Crystal & Case & Functional & Remark & Ru 3d5/2 BE shift from Ru with 4 bonded O neighbors in RuO$_4$ vapor (WF of the adsorbate-free surface added) [eV] & Initial-state (IS) shift of the Ru 3d5/2 core-electron binding energy from that of Ru attached to 4 O in gaseous RuO$_4$, corrected by adding the adsorbate-free surface's work function [eV] & Screening contribution ΔE$_{scr}$ to the Ru 3d5/2 XPS shift from Ru with 4 O nearest neighbours in RuO$_4$ vapour, after adding the surface's pre-adsorption work function [eV] \\
\hline
RuAl(110) (clean surface) & Ru atom (bonded to 4 O, and to 2 Al and 2 Ru of the surface) of intact adsorbed RuO4, adsorption density 1.00 nm⁻² & r2SCAN ΔSCF on r2SCAN+rVV10 geometries & not checked against measurements; partly dissociated, with a bond stretched by over 18%; at best metastable, as a reacted form is lower; less sure for a transition metal in a compound & -11.32 & -6.95 & -4.37 \\